Simulation summary

An O atom (bonded to 3 In; 3.10 Å from the defect) at interstitial H (charge +1; as a hydroxyl; nearest metals In at 2.8 Å, Zn at 2.8 Å, In at 2.9 Å, Ga at 3.4 Å and In at 3.7 Å) in amorphous In-Ga-Zn-O (In:Ga:Zn = 10:1:1) was studied in LAK on r²SCAN geometries (remark: such values missed their lab check; a learned potential made the glass; includes a lasting rearrangement of the glass; the sign means little, as η is near 1), where its quadrupole coupling C_Q of ¹⁷O equals 4.30 MHz.
Within HSE06 on r²SCAN geometries, an O atom (bonded to 1 Ga and 3 Zn; 2.77 Å from the defect) at an O vacancy holding one H (charge -1; as H on metal; the missing O was bonded to 1 In, 1 Ga and 1 Zn; nearest metals Ga at 1.8 Å, Zn at 1.9 Å, Zn at 2.5 Å, In at 2.7 Å and Ga at 3.6 Å) in amorphous In-Ga-Zn oxide (In:Ga:Zn = 2:1:2) (remark: such values missed their lab check; a learned potential made the glass; it may ionize in a larger cell; metals trap two of the electrons, and in HSE06 such forms are almost never as stable as charge +1) is found to have a quadrupole coupling C_Q of ¹⁷O of -3.70 MHz.
Within r²SCAN, an O atom (bonded to 2 Ga and 2 Zn; 3.51 Å from the defect) at an O vacancy (charge +2; the missing O was bonded to 1 In, 1 Ga and 1 Zn; nearest metals Zn at 1.9 Å, In at 2.2 Å, Zn at 2.5 Å, Ga at 3.1 Å and Zn at 3.4 Å) in InGaZnO$_4$ (amorphous, quench rate = 270 K/ps) (remark: such values missed their lab check; a learned potential made the glass; includes a lasting rearrangement of the glass) is found to have a quadrupole coupling C_Q of ¹⁷O of -2.65 MHz and a field-gradient asymmetry η of 0.64.
Within LAK on r²SCAN geometries, an O atom (bonded to 1 In and 3 Zn at 1.91 to 2.23 Å) in indium zinc oxide (amorphous, 1 In per 5 Zn) (quenched structure 4, no defects) (remark: such values missed their lab check; a learned potential made the glass) is found to have a quadrupole coupling C_Q of ¹⁷O of 2.36 MHz.
An O atom (bonded to 2 Ga and 1 Zn; 3.46 Å from the defect) at an O vacancy holding one H (charge -1; as H on metal; the missing O was bonded to 1 Ga and 3 Zn; nearest metals Zn at 1.9 Å, Zn at 2.0 Å, Ga at 2.1 Å, Zn at 2.7 Å and Ga at 2.8 Å) in amorphous In-Ga-Zn-O (In:Ga:Zn = 1:3:6) was studied in HSE06 on r²SCAN geometries (remark: such values missed their lab check; a learned potential made the glass; metals trap two of the electrons, and in HSE06 such forms are almost never as stable as charge +1), where its quadrupole coupling C_Q of ¹⁷O equals 3.90 MHz.
An O atom (bonded to 3 In and 1 Ga; 3.64 Å from the defect) at interstitial H (charge -1; as a hydroxyl; nearest metals In at 2.5 Å, In at 2.7 Å, In at 2.7 Å, In at 2.7 Å and In at 2.8 Å) in amorphous In-Ga oxide (In:Ga = 2:1) was studied in r²SCAN (remark: such values missed their lab check; a learned potential made the glass; metals trap two of the electrons, and in HSE06 such forms are almost never as stable as charge +1; includes a lasting rearrangement of the glass; the sign means little, as η is near 1), where its quadrupole coupling C_Q of ¹⁷O equals -2.85 MHz and its field-gradient asymmetry η equals 0.93.
An O atom (bonded to 1 Ga and 2 Zn; 3.69 Å from the defect) at an O vacancy (charge +2; the missing O was bonded to 3 Ga; nearest metals Ga at 2.7 Å, Ga at 2.7 Å, Ga at 3.3 Å, Zn at 3.3 Å and Ga at 3.3 Å) in gallium zinc oxide (amorphous, 2 Ga per 1 Zn) was studied in HSE06 on r²SCAN geometries (remark: such values missed their lab check; a learned potential made the glass), where its quadrupole coupling C_Q of ¹⁷O equals 5.16 MHz.
Within r²SCAN with semicore states, an O atom (bonded to 3 Ga at 1.87 to 1.88 Å) in am-Ga$_2$O$_3$ (quenched structure 5, no defects) (remark: such values missed their lab check; a learned potential made the glass) is found to have a quadrupole coupling C_Q of ¹⁷O of 4.76 MHz.
Within LAK on r²SCAN geometries, an O atom (bonded to 1 In, 2 Ga and 1 Zn; 3.82 Å from the defect) at an O vacancy holding one H (charge -1; as H on metal; the missing O was bonded to 1 In and 2 Ga; nearest metals Ga at 1.9 Å, Ga at 2.0 Å, In at 2.3 Å, In at 3.0 Å and Zn at 3.5 Å) in amorphous In-Ga-Zn oxide (In:Ga:Zn = 2:1:1) (remark: such values missed their lab check; a learned potential made the glass; it may ionize in a larger cell; metals trap two of the electrons, and in HSE06 such forms are almost never as stable as charge +1) is found to have a quadrupole coupling C_Q of ¹⁷O of -2.53 MHz.
An O atom (bonded to 2 In and 2 Zn; 3.12 Å from the defect) at an O vacancy holding one H (charge +1; as H on metal; the missing O was bonded to 3 Zn; nearest metals Zn at 1.7 Å, Zn at 1.8 Å, Zn at 2.7 Å, Zn at 2.9 Å and Zn at 3.2 Å) in indium zinc oxide (amorphous, 1 In per 2 Zn) was studied in LAK on r²SCAN geometries (remark: such values missed their lab check; a learned potential made the glass), where its quadrupole coupling C_Q of ¹⁷O equals -1.69 MHz.
Within LAK on r²SCAN geometries, an O atom (bonded to 1 In and 2 Zn; to 2 In and 2 Zn without the defect; 3.12 Å from the defect) at an O vacancy holding one H (charge +1; as H on metal; the missing O was bonded to 1 In and 2 Zn; nearest metals Zn at 1.8 Å, Zn at 1.9 Å, In at 2.4 Å, In at 3.4 Å and Zn at 3.5 Å) in amorphous In-Zn oxide (In:Zn = 1:1) (remark: such values missed their lab check; a learned potential made the glass) is found to have a quadrupole coupling C_Q of ¹⁷O of 4.08 MHz.
Within HSE06 on r²SCAN geometries, an O atom (bonded to 1 In, 1 Ga and 2 Zn; to 1 In and 3 Zn without the defect; 2.80 Å from the defect) at interstitial H (charge -1; as a hydroxyl; nearest metals Zn at 2.4 Å, Zn at 2.4 Å, Zn at 2.4 Å, Ga at 2.6 Å and In at 2.7 Å) in amorphous In-Ga-Zn oxide (In:Ga:Zn = 5:1:6) (remark: such values missed their lab check; a learned potential made the glass; it may ionize in a larger cell; metals trap two of the electrons, and in HSE06 such forms are almost never as stable as charge +1; includes a lasting rearrangement of the glass) is found to have a quadrupole coupling C_Q of ¹⁷O of 2.71 MHz.